Calculated properties

Calculations on AuIn in Cmcm with r2SCAN yield a real part ε_1 of the complex permittivity for 633 nm light of -24 and an ε_2 at 633 nm of 24. With r2SCAN, we obtain for AlCa4Ge3 in Pmm2, orthorhombic a real part ε_1 of the complex permittivity for 633 nm light of 7.4 and an ε_2 at 633 nm of 12. With r2SCAN, we obtain for AgAuTi4 in P4/mmm, tetragonal a real part ε_1 of the complex permittivity for 633 nm light of -1.3 and an ε_2 at 633 nm of 27. Calculations on NiZn2 in Cmcm, orthorhombic with r2SCAN yield a real part ε_1 of the complex permittivity for 633 nm light of -6.4 and an ε_2 at 633 nm of 15.